Calculated properties

1. Ba₂O₈Sn₃ (space group C2/m, no. 12), -0.75% biaxial strain in the (001) plane: HSE06 distance from tin to the furthest atom in its first coordination sphere 2.189 Å, out-of-plane strain ε⊥ for the (001) orientation 0.757 %